First-principles data

Ba3SrTi3GeO12 (space group P2_1, No. 4) by DFT-r2SCAN => formation energy per atom -3.16 eV atom⁻¹
beryllium (space group P6/mmm, No. 191) by DFT-r2SCAN => formation energy per atom 0.19 eV atom⁻¹
Th2AsS (space group R-3m, No. 166) by DFT-r2SCAN => formation energy per atom -1.82 eV atom⁻¹
Li2YIO6 (space group R-3, No. 148) by DFT-r2SCAN => formation energy per atom -1.91 eV atom⁻¹
CsPb7 (space group R-3m, No. 166) by DFT-PBEsol => formation energy per atom -0.02 eV atom⁻¹
CsBrCl4 (space group P-1) by DFT-r2SCAN => formation energy per atom -0.88 eV atom⁻¹
Sc3RhO6 (space group R3) by r2SCAN+rVV10 => formation energy per atom -3.12 eV atom⁻¹
Na2LiAlCl6 (space group P21/c) by DFT-r2SCAN => formation energy per atom -1.95 eV atom⁻¹